In the lab, CdO (Fm-3m) shows a zone-centre TO phonon of 32.5 meV. revPBE+D3 gives CdO in Fm-3m a νTO(Γ) of 254 cm⁻¹.
Experiment gives CuCl (F-43m) a zone-centre TO phonon of 20.2 meV, or 163 cm⁻¹ (zincblende, 4 K). r2SCAN meta-GGA predicts that zincblende copper(I) chloride in F-43m has a νTO(Γ) of 156 cm⁻¹.
r2SCAN meta-GGA predicts that CrBr3 in R-3 (remark: the highest polar mode's) has a νTO(Γ) of 302 cm⁻¹.
r2SCAN0 predicts that rubidium hexafluorozirconate (Rb2ZrF6) in P-3m1 (remark: the highest polar mode's) has a νTO(Γ) of 511 cm⁻¹.